Calculated properties

At the PBE0-D3(BJ) level, the gas-phase reaction HfMe3 → HfMe2 + Me shows a d$_{reactant}$(Hf-C), leaving ligand of 2.186 Å, a Σ(Wiberg-Mayer bond orders) to the leaving ligand of 0.90, a relaxed force constant of the cleaved bond, before cleavage of 192 N/m, a q$_{Bader}$(LG), reactant (LG = leaving group) of -0.59 e and a vertical electronic dissociation energy (unrelaxed fragments) of 361 kJ mol⁻¹.